First-principles data

hybrid DFT (HSE06) run on cubic lutetium dodecaboride (Fm-3m), r²SCAN geometry finished: vF (Fermi-surface average) = 12.3 ×10⁵ m/s
LAK run on tetragonal La2Cu2In (P4/mbm), r²SCAN geometry finished: vF (Fermi-surface average) = 4.09 ×10⁵ m/s
LAK run on ZrIrSn (P-62c), r2SCAN structure finished: vF (Fermi-surface average) = 2.45 ×10⁵ m/s
DFT (r2SCAN) run on Ca6Cu2Sn7 (C2/m), r2SCAN structure, axes b < c < a finished: vF (Fermi-surface average) = 7.55 ×10⁵ m/s
DFT-PBEsol run on cubic NbBe2 (Fd-3m), r²SCAN geometry finished: vF (Fermi-surface average) = 2.99 ×10⁵ m/s
DFT-PBEsol run on tetragonal Hf4NiP (P4/mcc), r²SCAN geometry finished: vF (Fermi-surface average) = 2.98 ×10⁵ m/s
DFT (r2SCAN) run on rhombohedral Ti2Be17 (R-3m), r²SCAN geometry finished: vF (Fermi-surface average) = 5.48 ×10⁵ m/s
hybrid DFT (HSE06) run on tetragonal LiNi2P2 (I4/mmm), r²SCAN geometry finished: vF (Fermi-surface average) = 6.22 ×10⁵ m/s
DFT-PBEsol run on tetragonal Pd5CdAs (P4/mmm), r²SCAN geometry finished: vF (Fermi-surface average) = 6.72 ×10⁵ m/s
r2SCAN + spin-orbit coupling run on monoclinic Nb2Se (C2/m), crystal structure from r²SCAN, cell edges b, c, a in order of increasing length finished: vF (Fermi-surface average) = 3.00 ×10⁵ m/s
DFT (r2SCAN) run on Lu5Ir2 (C2/c), r2SCAN structure, axes b < c < a finished: vF (Fermi-surface average) = 2.28 ×10⁵ m/s
LAK run on orthorhombic YRhB4 (Pbam), at the r2SCAN equilibrium geometry, lattice constants ordered c < a < b finished: vF (Fermi-surface average) = 4.05 ×10⁵ m/s
r2SCAN + spin-orbit coupling run on Hf5CuPb3 (P63/mcm), r2SCAN structure finished: vF (Fermi-surface average) = 2.98 ×10⁵ m/s
DFT (r2SCAN) run on HfRuP (P-62m), r2SCAN structure finished: vF (Fermi-surface average) = 2.99 ×10⁵ m/s
DFT-PBEsol run on h-ScRuSi, r²SCAN geometry finished: vF (Fermi-surface average) = 3.70 ×10⁵ m/s
r2SCAN + spin-orbit coupling run on LuPtIn (P-62m), r2SCAN structure finished: vF (Fermi-surface average) = 4.83 ×10⁵ m/s